First-principles data

| crystal | case | functional | remark | result |
|---|---|---|---|---|
| Al$_2$O$_3$/Al$_{0.25}$Ga$_{0.75}$N(0001) | Ga atom (bonded to 3 N at 1.97 to 2.01 Å; 1.9 Å from the defect's centre; 5.9 Å into the Al0.25Ga0.75N from the interface at the Ga face (0001) of Al0.25Ga0.75N) at an N vacancy (charge 0; spin moment 1 μB; 6.1 Å into the Al0.25Ga0.75N from the interface at the N face (000-1) of Al0.25Ga0.75N) in a stack | PBEsol ΔSCF on HSE06 geometries | atoms' shifts narrowly missed their lab check; one small model of the interface; the glass has partly ordered | initial-state part of the Ga 2p shift (relative to the mean line inside the Al0.25Ga0.75N without the defect) 0.10 eV; final-state (screening) part of the Ga 2p shift (relative to the mean line inside the Al0.25Ga0.75N without the defect) -0.49 eV |
| c-In$_2$O$_3$ | gallium–carbon defect pair (Ga$_\text{In}$–C$_\text{O}$), charge +2, on the In site with 6 O at 2.13 to 2.23 Å, atom: Ga with 3 O at 1.87 to 1.89 Å and 1 C at 1.90 Å, part of the defect | r2SCAN ΔSCF | such values missed their lab check, which had only other elements | initial-state part of the Ga 2p shift (relative to Ga on In's site at charge 0) 1.29 eV |